First-principles data

Crystal  Symmetry  Theory  Remark  Result
Al2Fe3V3  No. 160  r2SCAN  -  magnetisation μ_0M 0.36 T; spin polarization at the Fermi level -21 %
SmKHP3O10  No. 2  HSE06  4f levels left out  calculated band-gap energy 7.43 eV
ZnAgMgSr  No. 160  r2SCAN  -  interband part of Im ε(ω) at a photon energy of 0.5 eV 71; interband part of Im ε(ω) at a photon energy of 0.75 eV 23; interband part of Im ε(ω) at a photon energy of 1 eV 13; interband part of Im ε(ω) at a photon energy of 1.25 eV 11; interband part of Im ε(ω) at a photon energy of 1.5 eV 11; interband part of Im ε(ω) at a photon energy of 2 eV 6.9
Pd2TeO6  No. 136  r2SCAN  -  heat of formation -0.69 eV atom⁻¹
GaBa3N3  No. 176  r2SCAN  -  electron effective mass m_n* (density of states) 0.30 m₀; effective density of states in the conduction band at 300 K 4.1e+18 cm⁻³; energy separation to the next conduction band 1.05 eV; hole effective mass 1.3 m₀; m*_DOS,h 5.0 m₀; valence-band effective DOS at 300 K 2.8e+20 cm⁻³
HfBr2Cl6  No. 15  r2SCAN+rVV10  -  electric field gradient V_zz at Hf 11.8 ×10²¹ V/m²; electric field gradient asymmetry η at the hafnium nucleus 0.97; magnitude of the Hf quadrupole coupling constant 965 MHz; highest pure quadrupole resonance frequency of hafnium 186 MHz; electric field gradient V_zz at Br 131 ×10²¹ V/m²; electric field gradient asymmetry η at the bromine nucleus 0.01
GaNiLaN  No. 129  r2SCAN  -  mean La Bader volume 19.8 Å3; mean Ni Bader volume 15.1 Å3; mean Ga Bader volume 14.6 Å3; mean N Bader volume 15.0 Å3
LaCaC4  No. 12  r2SCAN  -  elastic tensor component C11 190 GPa; elastic tensor component C12 28.9 GPa; elastic tensor component C13 82.3 GPa; elastic tensor component C22 128 GPa; elastic tensor component C23 37.4 GPa; elastic tensor component C33 101 GPa
Mg4CoZn  I4/mcm  r2SCAN  -  average volume per atom 18.6 Å³ per atom
Zn3Pd2  No. 166  r2SCAN  -  electric field gradient V_zz at Pd -6.05 ×10²¹ V/m²; electric field gradient asymmetry η at the palladium nucleus 0.00; magnitude of the Pd quadrupole coupling constant 96.6 MHz; highest pure quadrupole resonance frequency of palladium 29.0 MHz
HgSrGeSe4  No. 40  r2SCAN+rVV10  -  distance between the nearest germanium and selenium atoms 2.33 Å; distance between the nearest mercury and selenium atoms 2.56 Å; distance between the nearest strontium and selenium atoms 3.16 Å
TiZr4SiSb2  No. 140  r2SCAN  -  heat of formation -0.86 eV atom⁻¹